{"compound": "Mg3Pt4Cu", "space_group": "P4/mmm", "method": "DFT-r2SCAN", "CIELAB lightness": 81, "color coordinate a*": -1, "yellowness (b*)": 1, "CIELAB chroma C*": 1}
{"compound": "SrGdFe4C4", "space_group": "P4/mmm, No. 123", "method": "DFT-r2SCAN", "CIELAB lightness": 75, "color coordinate a*": -4, "yellowness (b*)": 4, "CIELAB chroma C*": 6}
{"compound": "Mg5Au3", "space_group": "I4/mcm, No. 140", "method": "DFT-r2SCAN", "CIELAB lightness": 93, "color coordinate a*": 0.00, "yellowness (b*)": 2, "CIELAB chroma C*": 2}
{"compound": "Ni2IrGe", "space_group": "P4/mmm, No. 123", "method": "DFT-r2SCAN", "CIELAB lightness": 83, "color coordinate a*": 2, "yellowness (b*)": 2, "CIELAB chroma C*": 2}
{"compound": "Ca2Cu2Ga3", "space_group": "C2/m", "method": "DFT-r2SCAN", "CIELAB lightness": 83, "color coordinate a*": -3, "yellowness (b*)": 6, "CIELAB chroma C*": 7}
{"compound": "Mg2Pd3Sn", "space_group": "R-3m, No. 166", "method": "DFT-r2SCAN", "CIELAB lightness": 85, "color coordinate a*": -3, "yellowness (b*)": 11, "CIELAB chroma C*": 11}
{"compound": "Ca2Mg5P3N2", "space_group": "I4/mmm, No. 139", "method": "DFT-r2SCAN", "CIELAB lightness": 49, "color coordinate a*": -2, "yellowness (b*)": -11, "CIELAB chroma C*": 12}
{"compound": "Ta5Nb5Mo2", "space_group": "C2/m", "method": "DFT-r2SCAN", "CIELAB lightness": 77, "color coordinate a*": 2, "yellowness (b*)": -1, "CIELAB chroma C*": 2}
{"compound": "Pd7AuGa2", "space_group": "I4/mmm, No. 139", "method": "DFT-r2SCAN", "CIELAB lightness": 79, "color coordinate a*": 0.00, "yellowness (b*)": 4, "CIELAB chroma C*": 4}
{"compound": "BiSnSe", "space_group": "R3m, No. 160", "method": "r2SCAN+rVV10", "CIELAB lightness": 77, "color coordinate a*": 0.00, "yellowness (b*)": -2, "CIELAB chroma C*": 2}
{"compound": "Cu2SiTe4", "space_group": "P-42m, No. 111", "method": "r2SCAN+rVV10", "CIELAB lightness": 50, "color coordinate a*": 4, "yellowness (b*)": -11, "CIELAB chroma C*": 12}
{"compound": "NbNi9Sn2", "space_group": "P4/mmm, No. 123", "method": "DFT-r2SCAN", "CIELAB lightness": 82, "color coordinate a*": 3, "yellowness (b*)": 3, "CIELAB chroma C*": 5}